[WC] Cr3PtN (Pm-3m, no. 221) (remark: not the ground state; doubtful): density of states within about 0.4 eV of the Fermi level = 1.249 states/eV per atom
[HSE06] Ru2Al3 (I4/mmm, no. 139), Ge_Ru defect, 1-in-10 replacement: density of states within about 0.4 eV of the Fermi level = 0.234 states/eV per atom